| Crystal | System | Functional | Remark | ΔE_sub for μ(Br) = E(HBr gas) − ½ E(H2 gas) and μ(Co) = E(FM solid Co) [eV] | Segregation energy E_seg with respect to the same type of site at a depth of 3.8 Å (negative if this site is favoured) [eV] |
|---|---|---|---|---|---|
| substitutional Br at a top-layer Co site of the Co/Si-terminated CoSi2(110) surface | Br relaxes off the site | BEEF-vdW on rescaled rev-vdW-DF2 geometries | the same calculation in rev-vdW-DF2 missed its lab check on pure metals | 0.15 | -4.24 |